Calculated properties

zirconium disilicide (Cmcm), C trapped at a vacancy of Si, the lowest of the inequivalent Si sites, C next to 2 Si; r2SCAN; shortest carbon-silicon distance 2.01 angstrom; distance from C to the nearest ideal Si lattice site (vacant) 0.34 angstrom